scandium niobium selenide (ScNbSe₄) in C2/m
functional: MACE-MPA-0 (machine-learned potential)
formation energy: -1.0 eV/atom

Ba₃BN₃ in P4/mmm
functional: r²SCAN+SOC
remark: doubtful
hole eff. mass (directional harmonic avg.): 0.559 m_0

Ti₃S₃Se₂Te in R3, at 2 gigapascals
functional: HSE06+D3(BJ)
V/N: 19 Å3/atom

VHfS₃Se in P3m1
functional: LDA
remark: doubtful: it includes the strain energy of another functional's geometry
formation energy: -1.3 eV/atom